compound  method  minimum adatom–Ag distance in the ground-state adsorption geometry [Å]  adsorption height at the most stable site, measured from the clean surface's topmost atom [Å]  atoms-in-molecules (AIM) charge at the lowest-energy site [e]  magnitude of the adatom's Hirshfeld magnetic moment (spin only) at the lowest-energy site [μ_B]
lone C ad-atom on Ag(100)  r²SCAN+rVV10  2.14  0.26  -0.71  0.00